Computed values

gas-phase dissociation MoCl5(NHtBu) → MoCl4(NHtBu) + Cl | B2GP-PLYP-D3(BJ)//ωB97X-D3(BJ) (remark: not checked against measurements; the neutral has a lower form) | energy required to break the bond at T = 0 K: 1.61 eV
removal of one chlorine atom from an isolated GeCl$_{2}$Br molecule to leave GeClBr | ωB97M-V//ωB97X-D3(BJ) (remark: not checked against measurements) | energy required to break the bond at T = 0 K: 1.95 eV
reaction TiCl$_{3}$(O$_{2}$CH)(g) → TiCl$_{3}$(g) + O$_{2}$CH(g) | PBE0-D3(BJ)//ωB97X-D3(BJ) (remark: not checked against measurements) | energy required to break the bond at T = 0 K: 3.80 eV
gas-phase dissociation SiHEt3 → SiEt3 + H | CCSD(T)//ωB97X-D3(BJ) (remark: not checked against measurements) | energy required to break the bond at T = 0 K: 4.00 eV
the gas-phase dissociation RuCpEt(CO) → RuEt(CO) + Cp | PBE0-D3(BJ)//ωB97X-D3(BJ) (remark: not checked against measurements) | energy required to break the bond at T = 0 K: 4.01 eV
gas-phase dissociation Ir(iPr-amd)(CO) → Ir(CO) + iPr-amd, iPr-amd: N,N'-diisopropylacetamidinato | r2SCAN-D4//ωB97X-D3(BJ) (remark: not checked against measurements) | energy required to break the bond at T = 0 K: 3.64 eV
gas-phase dissociation IrCp(C2H4)2 → IrCp(C2H4) + C2H4 | B2GP-PLYP-D3(BJ)//ωB97X-D3(BJ) (remark: not checked against measurements) | energy required to break the bond at T = 0 K: 2.28 eV
the gas-phase dissociation TaF4(NH2) → TaF4 + NH2 | B2GP-PLYP-D3(BJ)//ωB97X-D3(BJ) (remark: not checked against measurements) | energy required to break the bond at T = 0 K: 4.27 eV
the gas-phase dissociation RuO2F2 → RuO2F + F | B2GP-PLYP-D3(BJ)//ωB97X-D3(BJ) (remark: not checked against measurements) | energy required to break the bond at T = 0 K: 3.17 eV
reaction Sc(SiH$_{3}$)$_{3}$(g) → Sc(SiH$_{3}$)$_{2}$(g) + SiH$_{3}$(g) | B2GP-PLYP-D3(BJ)//ωB97X-D3(BJ) (remark: not checked against measurements) | energy required to break the bond at T = 0 K: 2.30 eV
gas-phase dissociation AlCl2(NMe3) → AlCl2 + NMe3 | ωB97M-V//ωB97X-D3(BJ) (remark: not checked against measurements) | energy required to break the bond at T = 0 K: 1.36 eV
Al + NH$_{3}$ dissociation channel of the isolated Al(NH$_{3}$) molecule | ωB97M-V//ωB97X-D3(BJ) (remark: not checked against measurements; a structure keeps a stray imaginary mode) | energy required to break the bond at T = 0 K: 0.45 eV
gas-phase dissociation Ti(SiMe3)Cl3 → TiCl3 + SiMe3 | ωB97M-V//ωB97X-D3(BJ) (remark: not checked against measurements) | energy required to break the bond at T = 0 K: 1.90 eV
the gas-phase dissociation Mo(CO)4(CNMe) → Mo(CO)4 + CNMe, CNMe: methyl isocyanide | r2SCAN-D4//ωB97X-D3(BJ) (remark: not checked against measurements) | energy required to break the bond at T = 0 K: 1.89 eV
the gas-phase dissociation Y(SiH3)Cl2 → YCl2 + SiH3 | B2GP-PLYP-D3(BJ)//ωB97X-D3(BJ) (remark: not checked against measurements) | energy required to break the bond at T = 0 K: 2.38 eV
removal of one iodine atom from an isolated RuI(CO)$_{2}$ molecule to leave Ru(CO)$_{2}$ | ωB97M-V//ωB97X-D3(BJ) (remark: not checked against measurements) | energy required to break the bond at T = 0 K: 2.81 eV
reaction Sb(NH$_{2}$)$_{3}$(g) → Sb(NH$_{2}$)$_{2}$(g) + NH$_{2}$(g) | ωB97M-V//ωB97X-D3(BJ) (remark: not checked against measurements) | energy required to break the bond at T = 0 K: 2.91 eV
removal of one chlorine atom from an isolated SnCl(OH) molecule to leave Sn(OH) | r2SCAN-D4//ωB97X-D3(BJ) (remark: not checked against measurements) | energy required to break the bond at T = 0 K: 4.19 eV
gas-phase dissociation ZrMeF → ZrMe + F | PBE0-D3(BJ)//ωB97X-D3(BJ) (remark: not checked against measurements; a ground state's spin is unsure) | energy required to break the bond at T = 0 K: 6.70 eV
reaction Sb(SiH$_{3}$)$_{2}$(g) → Sb(SiH$_{3}$)(g) + SiH$_{3}$(g) | ωB97M-V//ωB97X-D3(BJ) (remark: not checked against measurements) | energy required to break the bond at T = 0 K: 2.39 eV
the gas-phase dissociation SiFBrI2 → SiFBrI + I | ωB97M-V//ωB97X-D3(BJ) (remark: not checked against measurements) | energy required to break the bond at T = 0 K: 3.02 eV
the gas-phase dissociation GaMe2(vinyl) → GaMe(vinyl) + CH3 | r2SCAN-D4//ωB97X-D3(BJ) (remark: not checked against measurements) | energy required to break the bond at T = 0 K: 3.01 eV
the gas-phase dissociation InMe(NHMe) → In(NHMe) + CH3 | B2GP-PLYP-D3(BJ)//ωB97X-D3(BJ) (remark: not checked against measurements) | energy required to break the bond at T = 0 K: 0.72 eV
gas-phase fragmentation of CF$_{2}$=CH into CF$_{2}$C and atomic hydrogen, parent molecule: 2,2-difluorovinyl radical | B2GP-PLYP-D3(BJ)//ωB97X-D3(BJ) (remark: not checked against measurements) | energy required to break the bond at T = 0 K: 4.39 eV
gas-phase dissociation Rh(thd)(CO) → Rh(thd) + CO, thd: 2,2,6,6-tetramethyl-3,5-heptanedionato | ωB97M-V//ωB97X-D3(BJ) (remark: not checked against measurements; far from the other functionals; a ground state's spin is unsure; spin-contaminated) | energy required to break the bond at T = 0 K: 2.03 eV
the gas-phase dissociation SiF(SH) → Si(SH) + F | CCSD(T)//ωB97X-D3(BJ) (remark: not checked against measurements) | energy required to break the bond at T = 0 K: 6.12 eV
gas-phase dissociation B(OMe)2 → B(OMe) + OCH3 | B2GP-PLYP-D3(BJ)//ωB97X-D3(BJ) (remark: not checked against measurements) | energy required to break the bond at T = 0 K: 3.68 eV
removal of one hydrogen atom from an isolated RuH(PF$_{3}$) molecule to leave Ru(PF$_{3}$) | PBE0-D3(BJ)//ωB97X-D3(BJ) (remark: not checked against measurements) | energy required to break the bond at T = 0 K: 2.73 eV
removal of one oxygen atom from an isolated SeO$_{2}$F molecule to leave SeOF | B2GP-PLYP-D3(BJ)//ωB97X-D3(BJ) (remark: not checked against measurements) | energy required to break the bond at T = 0 K: 2.39 eV
removal of one fluorine atom from an isolated SnF(NH$_{2}$)$_{3}$ molecule to leave Sn(NH$_{2}$)$_{3}$ | ωB97M-V//ωB97X-D3(BJ) (remark: not checked against measurements) | energy required to break the bond at T = 0 K: 5.03 eV
removal of one fluorine atom from an isolated VF$_{5}$ molecule to leave VF$_{4}$ | B2GP-PLYP-D3(BJ)//ωB97X-D3(BJ) (remark: not checked against measurements; a structure keeps a stray imaginary mode) | energy required to break the bond at T = 0 K: 2.85 eV
gas-phase dissociation CH2OMe → CH3OCH + H, parent molecule: methoxymethyl radical | PBE0-D3(BJ)//ωB97X-D3(BJ) (remark: not checked against measurements) | energy required to break the bond at T = 0 K: 3.60 eV